At the RPA+ on HSE06's orbitals level, C migration by the interstitial mechanism in Ga2O3 (β-phase, charge 0) (remark: this method missed its lab check) shows a migration energy E$_{m}$ parallel to [0 1 0] of 1.85 eV.
At the DFT-r2SCAN level, the orthorhombic ZnPdPt$_{2}$O$_{6}$(021) surface (Cmmm, orthorhombic) (2 O termination above O, from the bulk band edges) shows a CBM depth below vacuum of 5.09 eV.
At the r²SCAN with HSE06 band edges level, aluminum-site silicon in rhombohedral perovskite LaAlO$_{3}$ (remark: further charges may be stable) shows a number of singly occupied orbitals in the +1 charge state of 0.00 and a number of singly occupied orbitals in the 0 charge state of 1.
At the DD-RSH-CAM level, Mg on Al's site in AlVO4 (I-4) (remark: further charges may be stable) shows a (0/-) charge transition level above the VBM of 3.27 eV and a (0/-) charge transition level below the CBM of 5.06 eV.
At the DFT-r2SCAN level, the (001) surface of Sc2NiAl8 (P4/mmm) (ending in ScAl over 2 Al) shows a workfunction of 3.57 eV.
According to r²SCAN with HSE06 band edges, a vacant gallium site in chalcopyrite In$_{0.5}$Ga$_{0.5}$P has a PL FWHM (300 K, hole capture, initial charge -3) of 0.20 eV.
According to DFT-r2SCAN, a randomly substituted solid solution of Ta$_{5}$Ge$_{1.5}$Ga$_{1.5}$ (I4/mcm, tetragonal) has a ΔE$_{f}$ of -0.37 eV atom⁻¹.
At the DFT-r2SCAN level, the (010) surface of VO2 (Pbca) (ending in O over V) shows a surface energy σ of 1.04 J m⁻².
According to r²SCAN with HSE06 band edges, interstitial H in Ge5Si11 (Cm) has a (+/-) charge transition level above the VBM of 0.61 eV and a (+/-) charge transition level below the CBM of 0.44 eV.
According to DFT-r2SCAN, the cubic PdCu$_{3}$N(100) surface (Pm-3m, cubic) (Cu$_{2}$N termination above PdCu) has a workfunction of 4.80 eV.
According to r²SCAN with HSE06 band edges, oxygen-site nitrogen in zircon (ZrSiO$_{4}$) has a ZPL of the conduction-band-to-defect transition (initial charge state 0) of 3.93 eV, a lattice relaxation energy for electron capture by the 0 charge state of 1.10 eV, an average phonon energy ⟨ħω⟩ for electron trapping at a defect of charge 0 of 71 meV, a lower bound on the Huang–Rhys factor S for electron capture in charge state 0 of 15.6, a classical electron capture barrier ΔE$_{b}$ (initial charge 0) of 1.81 eV and an emission peak energy for radiative electron capture in charge state 0 of 2.83 eV.
At the DFT-HSE06 level, the stannite Cu$_{2}$ZnSnS$_{4}$(110) surface (Cu$_{2}$S$_{2}$ termination above ZnSnS$_{2}$, from the bulk band edges) shows a CBM depth below vacuum of 5.15 eV.
According to r²SCAN+rVV10 with HSE06 band edges, Sn on In's site in AgMg2InSe4 (I-42m) (remark: further charges may be stable) has a number of singly occupied orbitals in the +1 charge state of 0.00 and a number of singly occupied orbitals in the 0 charge state of 1.
At the r²SCAN with HSE06 band edges level, zinc-site aluminum in monoclinic Zn$_{2}$Sn$_{2}$AsP$_{3}$ (C2, monoclinic) shows a (+/0) charge transition level above the VBM of 1.39 eV and a (+/0) charge transition level below the CBM of 0.01 eV.
According to r²SCAN+rVV10 with HSE06 band edges, copper-site magnesium in tetragonal AgCuCdGeSe$_{4}$ (I-4, tetragonal) (growth conditions giving the lowest defect formation energy) has a formation energy E$_{f}$ of the defect with charge +1 for a Fermi level at the top of the valence band of -0.10 eV and a formation energy E$_{f}$ of the defect with charge 0 for a Fermi level at the top of the valence band of 0.71 eV.
According to r²SCAN with HSE06 band edges, an yttrium self-interstitial in fergusonite YNbO$_{4}$ (C2/c, monoclinic) (remark: further charges may be stable) has a number of singly occupied orbitals in the +3 charge state of 0.00, a number of singly occupied orbitals in the +2 charge state of 1, a number of singly occupied orbitals in the +1 charge state of 0.00, a number of singly occupied orbitals in the 0 charge state of 1, a number of singly occupied orbitals in the -2 charge state of 1 and a number of singly occupied orbitals in the -3 charge state of 0.00.